Crystal & Symmetry & Theory & Remark & Result \\
\hline
Ti & P63/mmc & RPBE on rescaled r2SCAN geometries & not checked against measurements & bulk ballistic conductance per area at 300 K (along [11-20]) 0.620 ×10¹⁵ S/m² \\
HfN & Fm-3m & PBEsol on rescaled r2SCAN geometries & not checked against measurements & bulk ballistic conductance per area at 300 K (along [111]) 1.20 ×10¹⁵ S/m² \\
AuAl2 & Fm-3m & DFT (r2SCAN) & not checked against measurements & bulk ballistic conductance per area at 300 K (along [10-1]) 0.712 ×10¹⁵ S/m² \\